Computed values

one Y atom on free-standing graphene with a six-atom hole (one ring) whose 6 rim atoms each carry one F, at the transition state for passing through
functional: r²SCAN+rVV10
remark: the spin state depends on the k-mesh
Y magnetic moment (Hirshfeld): 0.38 μ_B
net magnetic moment (spin): 1 μ_B